- 3-layer MoSe2 with AbA BcB AbA stacking, stacking read from the bottom up, capitals denote anions, perpendicular displacement field D/ε0, positive from bottom to top, ions clamped, steps taken as upper minus lower vacuum with the bare field's potential drop subtracted: rev-vdW-DF2 (remark: not checked against measurements) step in electrostatic potential at an applied E-field of 2 V nm⁻¹ 3410.9 mV
- an antiparallel bilayer of WS2 on MoS2 in AbA CbC stacking, sites lettered from the bottom, anions in capitals, strained to a common lattice, in an applied vertical field D/ε0, positive upward, atoms held fixed, steps are vacuum above minus below, without the applied field's own drop: rev-vdW-DF2 (remark: not checked against measurements) step in electrostatic potential at an applied E-field of 2 V nm⁻¹ 2116.4 mV
- 3-layer WSe2 with AbA BcB AbA stacking, stacking read from the bottom up, capitals denote anions, perpendicular displacement field D/ε0, positive from bottom to top, ions clamped, steps taken as upper minus lower vacuum with the bare field's potential drop subtracted: LDA (remark: not checked against measurements) step in electrostatic potential at an applied E-field of 2 V nm⁻¹ 3372.9 mV